* WAs2 (space group C2/m), (100) surface, 8.0 Å film: DFT (r2SCAN) (remark: doubtful: it includes the strain energy of another functional's geometry) surface energy 1.26 J/m2
* In<sub>2</sub>SrAs<sub>2</sub>(11-20) surface (space group P6<sub>3</sub>/mmc, no. 194), film 4.3 angstroms in thickness: PET-OMAD-S (machine-learned potential) surface energy 0.58 J/m2
* Cd<sub>3</sub>MgS<sub>2</sub>Te<sub>2</sub>(11-20) surface (space group R3m, no. 160), film 6.5 angstroms in thickness: DFT (PBE) (remark: doubtful: it includes the strain energy of another functional's geometry) surface energy 0.30 J/m2
* rock-salt barium monosulfide(110) surface, film 20.2 angstroms in thickness: PET-OMat-S (machine-learned potential) surface energy 0.64 J/m2